First-principles data

Crystal  System  Theory  Remark  Core-level Al 2p3/2 binding energy (from the Fermi level, calibrated to one measured line) [eV]  Core-level Al 2p3/2 binding-energy shift (relative to the substrate's own line) [eV]
bare Al(111)  surface Al atom (bonded to 7 Al, and to F of the adsorbate; 0.1 Å above the adsorbate-free surface's top heavy atom) beside reacted ClF3 (split into Cl (on Al) and 3 × F (on Al)), coverage 0.91 per nm²  PBEsol ΔSCF on r2SCAN+rVV10 geometries  its lab check passed, but had no case like this; other products may be lower  73.37  0.73